PBEsol run on Mg2NiCu (Fm-3m) finished: softest optical mode frequency at q = 0 (negative if unstable) = 114.2 cm^-1